Calculated properties

Within PBEsol, Cs2AgBiIBr5 [I4mm] (at 6 GPa) is found to have an electron effective mass of 0.26 m_0.
Within rev-vdW-DF2, ordered W0.5Mo0.5Se0.25Te1.75 [P3m1, no. 156] (remark: doubtful) is found to have an electron effective mass of 0.49 m_0.